Task: estimate the PBEsol ΔSCF on r2SCAN+rVV10 geometries result for a C atom (in C12H9Co2O6; bonded to C and 2 Co, and to Pt of the surface) of reacted dicobalt hexacarbonyl tert-butylacetylene (split into C12H9Co2O6 (on Pt) and H (on Pt)) on adsorbate-free Pt (111) facet (coverage 0.94 per nm²) (remark: not checked against measurements; other products may be lower).
Answer: core-level C 1s binding-energy shift (relative to C bonded to H, C and 2 Co in gaseous CCTBA, after adding the adsorbate-free surface's work function) -0.87 eV

Q: What does r2SCAN+rVV10 give for the band of the Si-B stretch of BH2 bonded to Si (one mode per cell) at the reacting site after the step BH3(g) → BH2* + H* (at the two atoms of one dimer (bare Si and bare Si)) on 2×1 reconstruction of clean Si₀.₂₅Ge₀.₇₅(001) (2.5 nm² cell) (remark: the product may have lower forms)?
A: The harm. freq. is 696 cm-1 and the harmonic wavenumber after deuteration (H → D) is 638 cm-1.

Q: What does LAK on r2SCAN geometries give for an O atom (bonded to 1 In and 3 Zn; 2.46 Å from the defect) at an O vacancy (charge +2; the missing O was bonded to 4 Zn; nearest metals Zn at 2.0 Å, Zn at 2.4 Å, Zn at 2.8 Å, Zn at 2.8 Å and Zn at 3.1 Å) in amorphous In-Zn oxide (In:Zn = 1:2) (remark: such values missed their lab check; a learned potential made the glass; includes a lasting rearrangement of the glass; the sign means little, as η is near 1)?
A: The ¹⁷O quadrupole coupling C_Q (eQV_zz/h) is 4.25 MHz.

Q: What does r2SCAN on HSE06 geometries give for the vacancy–N complex (V_Mg–N_O) in rock-salt magnesia (charge -1, spin 1, about C2v symmetry, nucleus: Mg with 5 O at 2.01 to 2.09 Å and 1 N at 2.24 Å, 2.24 Å from the atom with the most spin)?
A: The ²⁵Mg quadrupolar coupling constant CQ is 3.97 MHz and the Voronoi atomic spin population ρ is 0.029 electrons.

Task: estimate the DD-PBE0 on HSE06 geometries result for Sn incorporated on the La sublattice (Sn_La) in A-lanthanum(III) oxide (charge -2, spin 1/2, about C1 symmetry, nucleus: O with 5 La at 2.39 to 2.88 Å, 3.38 Å from the atom with the most spin) (remark: this charge is never the stable one).
Answer: a_iso(¹⁷O) -8.55 MHz, axial component of the ¹⁷O hyperfine tensor, (A∥ − A_iso)/2 -2.34 MHz, ¹⁷O quadrupolar coupling constant CQ 1.52 MHz and Voronoi atomic spin population ρ 0.022 electrons

Task: estimate the r2SCAN+rVV10 result for a surface O atom (bonded to H and 3 Al; donating an H bond to Br; 0.1 Å above the adsorbate-free surface's top heavy atom) beside reacted HBr (split into Br (on Al) and H (on O)) on clean (11̄02)-oriented α-Al₂O₃ surface (coverage 0.82 per nm²) (remark: other products may be lower).
Answer: bonded O–H distance 0.99 Å, min. O-Al bond distance 1.85 Å, d_max(O–Al) 2.17 Å and H-bond distance between its own H and the accepting Br atom 2.16 Å

Q: What does ωB97X-D3(BJ) give for gaseous Ga(NH2)(NHtBu)2⁻ (doublet, anion of: amidobis(tert-butylamido)gallium) (remark: the ion is at best metastable)?
A: The lowest Hirshfeld spin population on one tert-butylamido ligand is 0.10 and the highest Hirshfeld spin population on one tert-butylamido ligand is 0.15.

Task: estimate the DD-PBE0 on HSE06 geometries result for an interstitial vanadium atom in zinc-blende SiGe (an ordered alloy, charge +2, spin 3/2, about Td symmetry, nucleus: V with 4 Si at 2.51 Å and 6 Ge at 2.81 to 2.82 Å, part of the defect and with the most spin) (remark: not checked against measurements).
Answer: ⁵¹V quadrupolar coupling constant 0.00 MHz